Crystal & Space group & Theory & Remark & ω$_{max}$(Γ) [cm^-1] \\
\hline
monoclinic CaTeO$_4$ (calcium tellurate) & P2/c, #13 & r²SCAN & without LO-TO splitting & 806 \\